First-principles data

Within HSE06 on r²SCAN geometries, interstitial Pt in amorphous HfO₂ (mean over cells' lowest sites) (remark: not checked against measurements; a learned potential made the glass) is found to have a (4+/2+) charge transition level above the VBM of 1.32 eV, a (2+/0) charge transition level above the VBM of 2.72 eV and a (0/−) charge transition level above the VBM of 4.57 eV. Within rev-vdW-DF2//r²SCAN+rVV10, the reaction WF5* → WF4* + F* (further dissociation; following WF6 → WF5* + F*; the grafted W is bonded to two O of the surface) on bare (-111) surface of monoclinic ZrO₂ (1.33 nm² cell) (remark: not checked against measurements) is found to have a reaction energy of -0.10 eV and a reaction energy to the product at the most stable site found of -0.82 eV.